Simulation summary

A neutral Lu vacancy in LuF3 in Pm-3m, No. 221 (supercell size: 32 atoms) was studied in PBEsol, where its calculated energy separation between the highest filled and lowest empty states equals 0.835 eV.

C replacing O in zircon-type HfSiO4 (1 out of 24) was studied in r2SCAN (remark: doubtful: two programs disagree under PBEsol), where its calculated energy separation between the highest filled and lowest empty states equals 1.874 eV.

Within PBEsol, Mg replacing Cd (site 1 of 2) in ordered Cd0.5Hg0.5S0.5Se0.5 in Pm, No. 6 (1 out of 8) is found to have a calculated energy separation between the highest filled and lowest empty states of 0.000 eV.

Within PBEsol, Pb4Sn3S2Te5 in P1, No. 1 is found to have a calculated energy separation between the highest filled and lowest empty states of 0.150 eV.